Computed values

r²SCAN predicts that BaSbO₂Cl [Cmcm] (temperature: 300 K) has a frequency at which the normalised accumulated lattice thermal conductivity for 100 nm crystallites reaches 50% of 65 cm-1 and a frequency at which the normalised accumulated lattice thermal conductivity for 100 nm crystallites reaches 90% of 366 cm-1.